We ran ωB97M-V//PBE0-D3(BJ) on the gas-phase reaction GeH3(NHtBu) → GeH2 + tBuNH2 (remark: not checked against measurements) and found that its ΔH(298 K) of reaction is 138.5 kJ mol⁻¹, its reaction Gibbs energy, ΔrG, at T = 298 K and p = 1 bar is 92 kJ mol⁻¹, its reaction Gibbs energy, ΔrG, at T = 500 K and p = 1 bar is 60 kJ mol⁻¹ and its reaction Gibbs energy, ΔrG, at T = 700 K and p = 1 bar is 28 kJ mol⁻¹.
We ran ωB97M-V//PBE0-D3(BJ) on the gas-phase reaction Rh(cod)Cp → Rh(cyclo[CH2CH2CHCHCH2CHCHCH]) + CpH (cod: 1,5-cyclooctadiene) (remark: not checked against measurements; a ground state's spin is unsure) and found that its enthalpy change for the reaction at 298 K is 370.8 kJ mol⁻¹.
When the gas-phase reaction Co(MeCp)(CO)2 + H2 → CoH(CO)2 + MeCpH is calculated with PBE0-D3(BJ) (remark: not checked against measurements; a ground state's spin is unsure), the ΔH(298 K) of reaction is 204.9 kJ mol⁻¹ and the molar reaction entropy Δ_rS_m at 298 K and 1 bar is 97 J/(mol K).
When the gas-phase ligand exchange Ni(CH2CHCH2)Cp + AlCl3 → NiCpCl + Al(CH2CHCH2)Cl2 is calculated with PW6B95-D3(BJ)//ωB97X-D3(BJ) (remark: not checked against measurements), the molar reaction enthalpy ΔrH at T = 298 K is 56.5 kJ mol⁻¹.